Calculated properties

crystal, space group, case, theory, remark, result
Fe6CoPt5, "P4/mmm, No. 123", -, GGA-PBE, -, magnetic moment per atom 1.69 μB/atom
MgCo4S6, "R-3, No. 148", -, PET-OMat-S (machine-learned potential), -, formation enthalpy -0.46 eV/atom
TaNbSb2, P1, P1 order, GGA-PBEsol, -, formation enthalpy -0.11 eV/atom
L11 PdPt, "R-3m, No. 166", -, PET-OMat-S (machine-learned potential), -, formation enthalpy -0.05 eV/atom
copper scandium oxide, "P4/mmm, No. 123", -, PBE+D3(BJ), -, electronic density of states near the Fermi level (within about 0.2 eV) 0.292 states/eV per atom; mean magnitude of the group velocity on the Fermi surface 5.263 10⁵ m/s
hexagonal yttrium oxide, "P-3m1, No. 164", +0.5% isotropic strain within the (0001) plane, GGA-PBEsol, -, directionally averaged hole effective mass (harmonic mean) 0.880 mₑ
PtNi2GeSi2, "Pmm2, No. 25", at 8 GPa, GGA-PBEsol, -, longest Si–X distance (X = first-shell neighbor) 2.747 Å; (V − V0)/V0 -4.142 %
ordered WSe1.5Te0.5, "P-6m2, No. 187", "P3m1-type order, 15% pairs of dissimilar atoms", PBE+D3(BJ), -, formation enthalpy -0.42 eV/atom
TaNbVN3, "P3m1, No. 156", under uniaxial strain of +1.5% in the [0001] direction, DFT-LDA, -, V/N 9.8 A^3/atom
ordered HfS1.8Se0.2, "P3m1, No. 156", -, MACE-MPA-0+D3(BJ) (machine-learned potential), without LO-TO splitting, highest Γ-point phonon frequency 332 cm⁻¹
ordered Zr0.25Ti0.75O2, "C222, No. 21", under uniaxial strain of -1.5% in the [001] direction, revPBE, -, calculated lowest direct bandgap 2.369 eV
GaAlNSb, "R3m, No. 160", -, rVV10, -, V/N 19.7 A^3/atom
"cubic cobalt(II,III) oxide", -, -1.5% isotropic strain within the (111) plane, SevenNet-l3i5 (machine-learned potential), not the ground state, total energy per atom referenced to zero strain 3.586 meV/atom; direction-averaged in-plane stress σip (positive for tension) -3.989 GPa
Sn3GeSi2N8, "Pm, No. 6", -, GGA-PBE, -, a-axis lattice constant 8.318 Å; lattice parameter b 3.204 Å; unit-cell parameter c 8.349 Å; calculated density 5.120 g/cc; ⟨dNN⟩ 1.855 Å; lattice angle β of the conventional cell 119.5 deg
ordered HgS0.5Se0.5, "R-3m, No. 166", -, PET-OMAD-S (machine-learned potential), -, Hill-averaged shear modulus GH 23.44 GPa; E_VRH 63.91 GPa; elastic modulus C11 106.0 GPa; elastic modulus C12 62.94 GPa; elastic modulus C13 64.38 GPa; elastic modulus C33 106.3 GPa
ordered Mg0.75Zn0.25O, "P4/mmm, No. 123", at 5 GPa, GGA-PBEsol, -, (V − V0)/V0 -2.778 %